First-principles data

We ran hybrid DFT (HSE06) on cubic ordered Mg0.5Zn0.5Sr [Fm-3m] and found that its elastic tensor component C44 is 17.44 GPa, its Poisson's ratio ν_H in the Hill approximation is 0.230, its polycrystalline longitudinal elastic wave velocity v_l is 3.471 km/s, its S-wave velocity of the polycrystalline material is 2.055 km/s and its θ_D from elastic constants is 209.1 K.

When tetragonal WMoVCrC2 [P4mm] is calculated with MACE-MPA-0 (machine-learned potential), the elastic tensor component C44 is 122.4 GPa, the Poisson's ratio ν_H in the Hill approximation is 0.320, the polycrystalline longitudinal elastic wave velocity v_l is 7.378 km/s, the S-wave velocity of the polycrystalline material is 3.793 km/s and the θ_D from elastic constants is 567.2 K.

When tetragonal Ag2AuTlTiTe4 [P-42m] is calculated with optB88-vdW, the elastic tensor component C44 is -5.49 GPa.

When tetragonal HfPtPdZn [I-4m2] is calculated with PET-OMAD-S (machine-learned potential), the elastic tensor component C44 is 81.51 GPa and the Poisson's ratio ν_H in the Hill approximation is 0.382.

We ran PET-OMat-S (machine-learned potential) on tetragonal CaPdAuP2 [I-4m2] and found that its elastic tensor component C44 is 33.41 GPa, its Poisson's ratio ν_H in the Hill approximation is 0.376, its polycrystalline longitudinal elastic wave velocity v_l is 4.199 km/s, its S-wave velocity of the polycrystalline material is 1.875 km/s and its θ_D from elastic constants is 240.0 K.

We ran EAM (force field) on hexagonal TiNiCuAl [P63mc] and found that its elastic tensor component C44 is 19.15 GPa, its Poisson's ratio ν_H in the Hill approximation is 0.374, its polycrystalline longitudinal elastic wave velocity v_l is 4.449 km/s, its S-wave velocity of the polycrystalline material is 1.994 km/s and its θ_D from elastic constants is 270.7 K.

When tetragonal BaAuGa2Al [I-4m2] is calculated with PET-MAD-S 1.6 (machine-learned potential), the elastic tensor component C44 is 32.89 GPa, the Poisson's ratio ν_H in the Hill approximation is 0.281, the polycrystalline longitudinal elastic wave velocity v_l is 3.642 km/s, the S-wave velocity of the polycrystalline material is 2.010 km/s and the θ_D from elastic constants is 236.6 K.

When tetragonal SrHfPd2 [P4/mmm] is calculated with MACE-MPA-0 (machine-learned potential), the elastic tensor component C44 is 25.40 GPa, the Poisson's ratio ν_H in the Hill approximation is 0.288, the polycrystalline longitudinal elastic wave velocity v_l is 3.489 km/s, the S-wave velocity of the polycrystalline material is 1.904 km/s and the θ_D from elastic constants is 225.5 K.

We ran MACE-MPA-0+D3(BJ) (machine-learned potential) on Zr3S2Se4 [P3m1] and found that its elastic tensor component C44 is 8.58 GPa and its Poisson's ratio ν_H in the Hill approximation is 0.233.

When trigonal Al6PAs2Sb3 [P3m1] is calculated with PET-MAD-S 1.6 (machine-learned potential), the elastic tensor component C44 is 30.51 GPa, the Poisson's ratio ν_H in the Hill approximation is 0.265, the empirical-model Hv is 4.998 GPa, the polycrystalline longitudinal elastic wave velocity v_l is 5.210 km/s, the S-wave velocity of the polycrystalline material is 2.946 km/s and the θ_D from elastic constants is 330.6 K.

We ran PET-OMat-S (machine-learned potential) on tetragonal AlHfZn [I4mm] and found that its elastic tensor component C44 is 74.61 GPa, its Poisson's ratio ν_H in the Hill approximation is 0.303, its polycrystalline longitudinal elastic wave velocity v_l is 4.187 km/s, its S-wave velocity of the polycrystalline material is 2.226 km/s and its θ_D from elastic constants is 286.0 K.

We ran DFT-PBEsol on rhombohedral NiGeO3 [R3c] (remark: not the ground state) and found that its elastic tensor component C44 is 109.6 GPa, its largest on-site spin moment is 1.554 Bohr magnetons, its Poisson's ratio ν_H in the Hill approximation is 0.285, its polycrystalline longitudinal elastic wave velocity v_l is 7.532 km/s, its S-wave velocity of the polycrystalline material is 4.130 km/s and its θ_D from elastic constants is 649.6 K.

We ran DFT-PBEsol on hexagonal CaCuSi2 [P63/mmc] and found that its elastic tensor component C44 is 38.70 GPa, its Poisson's ratio ν_H in the Hill approximation is 0.313, its polycrystalline longitudinal elastic wave velocity v_l is 5.654 km/s, its S-wave velocity of the polycrystalline material is 2.951 km/s and its θ_D from elastic constants is 375.9 K.

When tetragonal Zr6WPt [I4/mmm] is calculated with MACE-MPA-0 (machine-learned potential), the elastic tensor component C44 is 57.63 GPa, the Poisson's ratio ν_H in the Hill approximation is 0.354, the polycrystalline longitudinal elastic wave velocity v_l is 4.438 km/s, the S-wave velocity of the polycrystalline material is 2.112 km/s and the θ_D from elastic constants is 257.4 K.

We ran PET-OMAD-S (machine-learned potential) on hexagonal NaSrP [P-62m] and found that its elastic tensor component C44 is 31.67 GPa, its Poisson's ratio ν_H in the Hill approximation is 0.202, its polycrystalline longitudinal elastic wave velocity v_l is 4.896 km/s, its S-wave velocity of the polycrystalline material is 2.992 km/s and its θ_D from elastic constants is 337.6 K.

When tetragonal SbAsO4 [I41/a] is calculated with DFT-PBEsol, the elastic tensor component C44 is -2.86 GPa.

We ran MACE-MPA-0 (machine-learned potential) on Mg2Zn2SeTe3 [P-4m2] and found that its elastic tensor component C44 is 22.00 GPa, its Poisson's ratio ν_H in the Hill approximation is 0.326, its polycrystalline longitudinal elastic wave velocity v_l is 3.841 km/s, its S-wave velocity of the polycrystalline material is 1.954 km/s and its θ_D from elastic constants is 208.7 K.

When cubic MgZrRuRh [F-43m] is calculated with DFT-PBEsol, the elastic tensor component C44 is 73.71 GPa, the free-carrier plasma energy averaged over all directions is 5.345 eV, the mean ρ_0 × λ over crystal directions is 9.581 10⁻¹⁶ Ω m², the Poisson's ratio ν_H in the Hill approximation is 0.306, the polycrystalline longitudinal elastic wave velocity v_l is 5.616 km/s and the S-wave velocity of the polycrystalline material is 2.968 km/s.

When Ce2Rh [R-3m] is calculated with DFT-PBEsol, the elastic tensor component C44 is 18.10 GPa.

We ran PET-OMat-S (machine-learned potential) on trigonal Be3Zn5S8 [P3m1] and found that its elastic tensor component C44 is 34.19 GPa, its Poisson's ratio ν_H in the Hill approximation is 0.279, its polycrystalline longitudinal elastic wave velocity v_l is 6.020 km/s, its S-wave velocity of the polycrystalline material is 3.332 km/s and its θ_D from elastic constants is 421.2 K.

When trigonal PbMgSnS3 [P3m1] is calculated with DFT-PBEsol, the elastic tensor component C44 is 45.43 GPa, the Poisson's ratio ν_H in the Hill approximation is 0.286, the polycrystalline longitudinal elastic wave velocity v_l is 4.434 km/s, the S-wave velocity of the polycrystalline material is 2.427 km/s and the θ_D from elastic constants is 285.9 K.

When rhombohedral CdHgZn2Se4 [R3m] is calculated with SevenNet-0 (machine-learned potential), the elastic tensor component C44 is 12.23 GPa, the Poisson's ratio ν_H in the Hill approximation is 0.363, the polycrystalline longitudinal elastic wave velocity v_l is 3.387 km/s, the S-wave velocity of the polycrystalline material is 1.572 km/s and the θ_D from elastic constants is 176.0 K.

We ran MACE-MPA-0 (machine-learned potential) on MgYLa2O [P4/mmm] and found that its elastic tensor component C44 is 42.00 GPa, its Poisson's ratio ν_H in the Hill approximation is 0.259, its polycrystalline longitudinal elastic wave velocity v_l is 4.244 km/s, its S-wave velocity of the polycrystalline material is 2.420 km/s and its θ_D from elastic constants is 271.9 K.

We ran SG4 on tetragonal Nb7Pt [P4/mmm] and found that its elastic tensor component C44 is 70.76 GPa, its Poisson's ratio ν_H in the Hill approximation is 0.336, its polycrystalline longitudinal elastic wave velocity v_l is 5.447 km/s, its S-wave velocity of the polycrystalline material is 2.709 km/s and its θ_D from elastic constants is 351.1 K.